Simulation summary

r²SCAN-L gives lead substituting for molybdenum (PbMo) in Mo2NbTi [P4/mmm] (1 out of 16) a N(E) within ~0.4 eV of E_F of 1.082 states/eV per atom.